The (001) surface of tetragonal CrW$_{2}$ (I4/mmm) (13.7 Å thick) was studied in r²SCAN, where its calculated bandgap equals 0.0 eV.
Within HSE06, monoclinic ZrCu$_{2}$Tl$_{2}$S$_{4}$ (C2/m) is found to have a calculated bandgap of 1.2 eV.
The (010) surface of monoclinic ordered Cd$_{0.8}$Zn$_{0.2}$Te (Cm) (6.8 Å thick) was studied in N12, where its calculated bandgap equals 1.6 eV. Measurements on Cd0.8Zn0.2Te (alloy, F-43m) find an optical gap of 1.57 eV (300 K, transmission cut-on energy, optical transmission).
Within r²SCAN+rVV10+SOC, the (001) surface of PbF3 (Fm-3m) (4.5 Å film) is found to have a calculated bandgap of 3.3 eV.
Within HSE06, the (010) surface of orthorhombic ZrFe$_{2}$SrO$_{6}$ (Pmn2$_{1}$) (11.0 Å thick) (remark: not the ground state; doubtful: the cells may be in different spin or electronic states, so their differences needn't come from the stated change) is found to have a calculated bandgap of 0.7 eV.
Within HSE06, the (110) surface of cubic AlNaCs$_{2}$F$_{6}$ (6.1 Å thick) is found to have a calculated bandgap of 6.9 eV.
The (110) surface of orthorhombic AuBa$_{3}$ (Cmcm) (12.6 Å thick) was studied in HSE06, where its calculated bandgap equals 0.0 eV.
Within HSE12, the (11-20) surface of trigonal Ga$_{3}$N$_{2}$P (P3m1) (10.2 Å thick) is found to have a calculated bandgap of 1.3 eV.
Within r²SCAN+SOC, the (100) surface of tetragonal SnPd$_{3}$ (I4/mmm) (4.1 Å thick) is found to have a calculated bandgap of 0.0 eV.
The (0001) surface of rhombohedral AuPt$_{3}$Sb$_{8}$ (R-3) (11.3 Å thick) was studied in PBEsol, where its calculated bandgap equals 0.0 eV.
Within HSE06, an isolated sheet of rhombohedral Pt$_{3}$CoSe$_{8}$ (R-3m) (thickness 1 layer) is found to have a calculated bandgap of 0.0 eV.
Within CAM-B3LYP, triclinic Pt$_{2}$MoSe$_{2}$S$_{3}$Te (P1) (remark: doubtful) is found to have a calculated bandgap of 3.0 eV.
monoclinic Cd$_{3}$HgS$_{2}$Se$_{2}$ (Cm) was studied in HSE06, where its calculated bandgap equals 1.0 eV.
Within mBEEF, the (111) surface of cubic Ir$_{3}$Cr (Pm-3m) (8.7 Å thick) is found to have a calculated bandgap of 0.0 eV.
Within r²SCAN, an isolated sheet of monoclinic MoZrTi$_{2}$Se$_{8}$ (C2/m) (2-layer slab) is found to have a calculated bandgap of 0.0 eV.
Within HSE06, tetragonal Ga$_{2}$Ni$_{2}$RuFeMn$_{2}$ (P-4m2) is found to have a calculated bandgap of 0.0 eV.
SrMg2In6 (Immm) was studied in TM, where its calculated bandgap equals 0.0 eV.
The (11-20) surface of rhombohedral ZnNiCaSr (R3m) (8.3 Å thick) was studied in HSE06, where its calculated bandgap equals 0.0 eV.
The (010) surface of In3Ga2PAs4 (Cm) (6.2 Å film) was studied in r²SCAN, where its calculated bandgap equals 0.7 eV.
monoclinic SnHg$_{2}$GeAs$_{2}$P$_{2}$ (C2) was studied in AM05, where its calculated bandgap equals 0.0 eV.
orthorhombic PdRb$_{2}$Cl$_{3}$I (Amm2) was studied in HSE06, where its calculated bandgap equals 2.4 eV.
Within LAK, cubic ZrTi$_{3}$O (Pm-3m) is found to have a calculated bandgap of 0.0 eV.
Within HSE06, the (11-20) surface of hexagonal AlGaPd$_{2}$Mg$_{4}$ (P-6m2) (4.4 Å thick) is found to have a calculated bandgap of 0.0 eV.
orthorhombic InNiSr (Pnma) was studied in HSE06, where its calculated bandgap equals 0.0 eV.